DFT results

When the band of the Si-O stretch of OH bonded to Si (mixed with the bend of OH bonded to Si; motion of the slab's own bonds; one mode per cell) at the reacting site after the step O-HfCl3* + H → O-HfCl2* + HCl (earlier: HfCl4 binds at O-H and loses Cl as HCl) on Q³ α-cristobalite SiO2(101) surface (4.9 SiOH nm⁻²) (1.6 nm² per periodic cell) is calculated with GGA-PBEsol (remark: such values missed their lab check in r2SCAN+rVV10; the product may have lower forms; less sure, as it couples to atoms that were held), the ν̃_harm is 859 cm⁻¹.

When the band of the bend of OH bonded to three Al (the highest in wavenumber of 4 such; 2 modes per cell) at the reacting site after the step O-H* + SiMe3(NMe2) → O-SiMe3* + HNMe2 on hydroxylated α-Al2O3(1-102), with 4.1 terminal OH and 4.1 bridging OH per nm² (1.2 nm² cell) is calculated with r2SCAN+rVV10 (remark: such values missed their lab check in r2SCAN+rVV10; the product may have lower forms), the intensity-weighted harmonic frequency ΣI_iω_i/ΣI_i is 1223 cm⁻¹ and the harmonic frequency with H replaced by D is 900 cm⁻¹.

We ran rev-vdW-DF2 on the band of the symmetric N-H stretch of NH2 bonded to Hf (one mode per cell) at the reacting site before the step N-Hf(NH2)(NMe2)2* + NH3 → N-Hf(NH2)2(NMe2)* + HNMe2 (earlier: Hf(NMe2)4 binds at N-H and loses NMe2 as HNMe2, then NH3 replaces the grafted group's NMe2 with NH2, releasing HNMe2) on β-Si3N4(0001) with 6.0 NH2/nm² and 6.0 NH/nm² (1.5 nm² per periodic cell) (remark: such values missed their lab check in r2SCAN+rVV10) and found that its ν̃_harm is 3370 cm⁻¹.

When the band of the O-H stretch of OH bonded to Ga and Hf (one mode per cell) at the reacting site after the step O-H* + HfCl4 → O-HfCl3* + HCl on amorphous InGaZnO4 with 6.9 OH per nm² (1.2 nm² cell) is calculated with r2SCAN+rVV10 (remark: such values missed their lab check in r2SCAN+rVV10; one small patch, and a learned potential made the glass; the product may have lower forms), the ν̃_harm is 3759 cm⁻¹, the anharmonic frequency (Morse estimate) is 3572 cm⁻¹ and the harmonic frequency with H replaced by D is 2736 cm⁻¹.

We ran r2SCAN+rVV10 on the band of the antisymmetric deformation of CH3 bonded to C (4 modes per cell) at the reacting site after the step ZnEt2 → ZnEt* + Et* on bare Ru(0001) (1.0 nm² cell) (remark: such values missed their lab check in r2SCAN+rVV10; the product may have lower forms) and found that its intensity-weighted harmonic frequency ΣI_iω_i/ΣI_i is 1465 cm⁻¹ and its harmonic frequency with H replaced by D is 1057 cm⁻¹.

When a Mg dopant on a Si site paired with a vanadium dopant on a Si site in 4H-SiC (4H polytype, charge -1, Cs symmetry, local vibrational mode: the 3rd highest of 5, mostly of atoms other than the defect's Mg, in a phonon gap) is calculated with r2SCAN meta-GGA (remark: its lab check passed, but had no case like this; the structure may be metastable in r2SCAN), the ν_harm is 709 cm⁻¹ and the harmonic wavenumber ν̃ of the ²⁶Mg-labelled defect (²⁶Mg replacing ²⁴Mg) is 708 cm⁻¹.

We ran HSE06 at r2SCAN's lattice on a Be dopant on a Ga site paired with a F dopant on a N site in GaN (charge +1, Cs symmetry, local vibrational mode: the 2nd highest of 5) (remark: may lie within the host's longitudinal optical band) and found that its ν_harm is 786 cm⁻¹.

When the band of the umbrella of CH3 bonded to C (6 modes per cell) at the reacting site after the step Si-H* + Mo(NtBu)2(NMe2)2 → Si-Mo(NtBu)2(NMe2)* + HNMe2 on Si(100)-(2×1) with the dangling bond of each dimer atom saturated by H (1.2 nm² per periodic cell) is calculated with r2SCAN+rVV10 (remark: the product may have lower forms), the intensity-weighted harmonic frequency ΣI_iω_i/ΣI_i is 1369 cm⁻¹ and the harmonic frequency with H replaced by D is 1039 cm⁻¹.

When B on Si's site in Si2N2O (Cmc21) (charge +1, C1 symmetry, local vibrational mode: the 3rd highest of 3, in a phonon gap) is calculated with HSE06 at r2SCAN's lattice (remark: its lab check passed, but had no case like this), the ν_harm is 806 cm⁻¹.

We ran rev-vdW-DF2 on the band of the antisymmetric W-O stretch of O bonded to Mo and two W (one mode per cell) at the reacting site before the step MoO2Cl* → MoO2* + Cl* (earlier: MoO2Cl2 dissociates at its bond to Cl) on bare (110)-oriented W (1.1 nm² per periodic cell) (remark: such values missed their lab check in r2SCAN+rVV10; other bonds also changed, which the equation doesn't show) and found that its ν̃_harm is 311 cm⁻¹.

When a substitutional C dopant paired with a substitutional P dopant in Ge (at the measured lattice, charge -1, C3v symmetry, local vibrational mode: the highest of 2, 2-fold degenerate) is calculated with r2SCAN meta-GGA, the ν_harm is 679 cm⁻¹, the harmonic vibrational frequency (64-site supercell, single k-point) is 689 cm⁻¹ and the harmonic wavenumber ν̃ with the defect's carbon-12 atom replaced by carbon-13 is 654 cm⁻¹.